DFT results

| crystal | space group | system | functional | result |
|---|---|---|---|---|
| niobium manganese cobalt antimonide NbMnCo₂Sb₂ | I-42d | - | r2SCAN | shear modulus 72 GPa; Young's modulus of elasticity 184 GPa |
| Li₃₁MnO₈SeCl₁₅ | P4mm | - | HSE06 | theoretical band gap E_g 4.33 eV |
| TaPt5Si | P4/mmm | (001) surface | r2SCAN | work function 5.23 eV |
| GdPd₁₅Se₃₁Cl | P1 | - | r2SCAN+rVV10 | shear modulus 20 GPa; Young's modulus of elasticity 52 GPa |
| titanium molybdenum boride TiMoB₃ | Cmcm | (010) surface | r2SCAN | work function 4.15 eV |
| potassium yttrium zirconium selenide K₅YZr₃Se₈ | P3m1 | - | r2SCAN+rVV10 | mean atomic volume 27.9 Å^3/atom |
| copper gallium iridium oxide Cu₃Ga₂IrO₆ | C2/m | - | r2SCAN | mean atomic volume 11.3 Å^3/atom |
| titanium silicide Ti₅Si₄ | P4₁2₁2 | (302) surface | r2SCAN | work function 4.36 eV |